First-principles data

| Compound | Case | Functional | Result |
|---|---|---|---|
| antipolar orthorhombic (Pbca) ZrO2 with Si on 6.25% of the cation sites | clamped to the polar phase's (001) plane at -1% biaxial strain, in its own lowest orientation, one quasi-random Zr30Si2O64 cell | r2SCAN+rVV10 | effective coordination number of Si 4.7; average bond length lav of Si 1.762 Å; effective coordination number of Zr 6.7; average bond length lav of Zr 2.147 Å; effective coordination number of O 3.2; average bond length lav of O 2.099 Å |
| polar orthorhombic (Pca21) HfO2 with Si on 6.25% of the cation sites | clamped to the polar phase's (001) plane at +2% biaxial strain, in its own lowest orientation, one quasi-random Hf30Si2O64 cell | r2SCAN+rVV10 | effective coordination number of Si 5.3; average bond length lav of Si 1.798 Å; effective coordination number of Hf 6.2; average bond length lav of Hf 2.112 Å; effective coordination number of O 3.0; average bond length lav of O 2.077 Å |